Calculated properties

Within r²SCAN, P on Si's site with added H near the interface of pseudomorphic Si0.5Ge0.5 on Si(001) (3.4 Å into the Si from interface 1) (remark: one site in one model; the passivant doesn't stay bonded at the defect; its depth differs with its charge; this method missed its lab check) is found to have a d(Si-H), q = 0 of 1.632 Å, a harmonic Si-H stretch wavenumber, charge state 0 of 1309 cm^-1, a harmonic ν(Si-D) at q = 0 of 942 cm^-1 and a Si-D local vibrational mode (LVM) frequency with anharmonic correction, charge state 0 of 875 cm^-1.